DFT results

[SevenNet-0+D3(BJ) (machine-learned potential)] monoclinic Zn2SrCl2F4 (space group Cm, no. 8) (remark: doubtful: the cell and its end members may not have kept one structure): enthalpy of mixing ΔH_mix from the C2/m end members SrZn2F6 and SrZn2Cl6 = 14.49 meV per atom
[PBEsol] monoclinic Zn2SrCl5F (space group Cm, no. 8) (remark: doubtful: the cell and its end members may not have kept one structure): enthalpy of mixing ΔH_mix from the C2/m end members SrZn2F6 and SrZn2Cl6 = 27.34 meV per atom